Calculated properties

The (010) surface of HfZrSn (Pnma) (9.6 Å film) was studied in HSE06 hybrid DFT, where its density of states within about 0.2 eV of the Fermi level equals 0.866 states/eV per atom.
Ti2Ni3 (Cmcm) was studied in HSE06 hybrid DFT, where its density of states within about 0.2 eV of the Fermi level equals 0.463 states/eV per atom.
a TaZn3(0001) slab (P63/mmc) (15.5 Å thin film) was studied in DFT-LDA, where its density of states within about 0.2 eV of the Fermi level equals 0.580 states/eV per atom.
a CoRh2(10-10) slab (P-3m1) (9.1 Å thin film) was studied in r²SCAN+rVV10, where its density of states within about 0.2 eV of the Fermi level equals 1.249 states/eV per atom, its spin polarisation near the Fermi level equals -18.25 % and its largest spin moment on one atom equals 2.217 μB.
Within HSE06 hybrid DFT, the (001) surface of IrPtGe2 (P21/m) (6.2 Å film) is found to have a density of states within about 0.2 eV of the Fermi level of 0.312 states/eV per atom.
The (10-11) surface of Mg2Rh3Ge2 (R-3m) (10.9 Å film) was studied in HSE06 hybrid DFT, where its density of states within about 0.2 eV of the Fermi level equals 0.391 states/eV per atom.
a dihafnium sulfide(11-20) slab (P-3m1) (10.3 Å thin film) was studied in r2SCAN meta-GGA, where its density of states within about 0.2 eV of the Fermi level equals 0.482 states/eV per atom.
The (11-20) surface of Mg2YCu2Ge2 (R-3m) (4.2 Å film) was studied in r2SCAN meta-GGA, where its density of states within about 0.2 eV of the Fermi level equals 0.538 states/eV per atom.
Within r2SCAN meta-GGA, the (110) surface of Ag5Al2 (I4/mmm) (10.8 Å film) is found to have a density of states within about 0.2 eV of the Fermi level of 0.335 states/eV per atom.
Within DFT (PBEsol), an AlPb2Zr5(101) slab (I4/mcm) (9.9 Å thin film) is found to have a density of states within about 0.2 eV of the Fermi level of 1.106 states/eV per atom.
a Cu2PdTi2(110) slab (P4/nmm) (9.0 Å thin film) was studied in HSEsol, where its density of states within about 0.2 eV of the Fermi level equals 0.487 states/eV per atom.
Within DFT (PBEsol), PtZn3 (I4/mmm) is found to have a density of states within about 0.2 eV of the Fermi level of 0.229 states/eV per atom and a mean Fermi velocity of 9.766 10⁵ m/s.
Within HSE06 hybrid DFT, a HgPd(001) slab (P213) (7.8 Å thin film) is found to have a density of states within about 0.2 eV of the Fermi level of 0.276 states/eV per atom.
The (110) surface of Zr5RuCo4 (P4/mmm) (9.0 Å film) was studied in r²SCAN+rVV10, where its density of states within about 0.2 eV of the Fermi level equals 0.658 states/eV per atom, its spin polarisation near the Fermi level equals 9.58 % and its largest spin moment on one atom equals 1.468 μB.
The (110) surface of Ge3Se4 (C2/m) (14.3 Å film) was studied in DFT-LDA, where its density of states within about 0.2 eV of the Fermi level equals 0.260 states/eV per atom.
Within PBEsol+D3(BJ), an In2Mg7(11-20) slab (P-31m) (5.5 Å thin film) (remark: doubtful: the cells may differ in a second way, such as a distortion that only some of them made, so their differences needn't come from the stated change) is found to have a density of states within about 0.2 eV of the Fermi level of 0.392 states/eV per atom.
Within MS-PBEl, a CuGe2Mg3Y3(10-10) slab (P-62m) (18.6 Å thin film) is found to have a density of states within about 0.2 eV of the Fermi level of 0.401 states/eV per atom.
A (110) film of ZrPtZnIn (about 9 Å thick, with Cd for the outermost In) was studied in DFT (PBEsol) (remark: doubtful), where its density of states within about 0.2 eV of the Fermi level equals 0.692 states/eV per atom.
an In4Ni3(001) slab (C2/m) (14.7 Å thin film) was studied in vdW-DF3-opt2, where its density of states within about 0.2 eV of the Fermi level equals 0.570 states/eV per atom.
Within HSE06 hybrid DFT, the (11-20) surface of CaIrGaAl (R3m) (8.5 Å film) is found to have a density of states within about 0.2 eV of the Fermi level of 0.559 states/eV per atom.
Ge2RhYZn (I-4m2) was studied in DFT (PBEsol), where its density of states within about 0.2 eV of the Fermi level equals 0.386 states/eV per atom.
Within r2SCAN meta-GGA, an iron diantimonide(001) slab (Pnnm) (7.8 Å thin film) (remark: doubtful: the average over energy may be far from the value at the Fermi level itself, and can even change the other way) is found to have a density of states within about 0.2 eV of the Fermi level of 0.700 states/eV per atom.
Within r2SCAN meta-GGA, a film, in (100) orientation, of CaGa2Pt2 (~8 Å thick, indexed on the ordered crystal's axes, outermost Ca replaced by Sr) (remark: doubtful) is found to have a density of states within about 0.2 eV of the Fermi level of 0.435 states/eV per atom.
Within HSE06 hybrid DFT, a film, in (11-20) orientation, of CuGaMn (approximately 8 Å thick, with Li on the outermost Cu sites) is found to have a density of states within about 0.2 eV of the Fermi level of 0.287 states/eV per atom, a spin polarisation near the Fermi level of -23.16 % and a largest spin moment on one atom of 4.081 μB.
Within r²SCAN-L, a CuPSe(001) slab (Pnma) (10.7 Å thin film) is found to have a density of states within about 0.2 eV of the Fermi level of 0.504 states/eV per atom.
an InSc2Se(11-20) slab (P63/mmc) (3.6 Å thin film) was studied in HSE06 hybrid DFT, where its density of states within about 0.2 eV of the Fermi level equals 0.679 states/eV per atom.
LaPd2Sn2 (C2/m) was studied in TM, where its density of states within about 0.2 eV of the Fermi level equals 0.530 states/eV per atom.
Within DFT (PBEsol), a Bi2CuY(100) slab (P4/nmm) (6.7 Å thin film) is found to have a density of states within about 0.2 eV of the Fermi level of 0.464 states/eV per atom.
a Co5CuPt6(010) slab (Cmmm) (11.4 Å thin film) was studied in r2SCAN meta-GGA, where its density of states within about 0.2 eV of the Fermi level equals 0.770 states/eV per atom, its spin polarisation near the Fermi level equals -59.28 % and its largest spin moment on one atom equals 2.276 μB.
Within DFT (PBEsol), a PRuSr(100) slab (P4/nmm) (4.0 Å thin film) is found to have a density of states within about 0.2 eV of the Fermi level of 1.050 states/eV per atom.
an In6Pd4Sr(001) slab (I-42m) (10.0 Å thin film) was studied in r2SCAN meta-GGA, where its density of states within about 0.2 eV of the Fermi level equals 0.567 states/eV per atom.
Within HISS, the (100) surface of NbRh2Zn (I4/mmm) (6.1 Å film) is found to have a density of states within about 0.2 eV of the Fermi level of 0.687 states/eV per atom.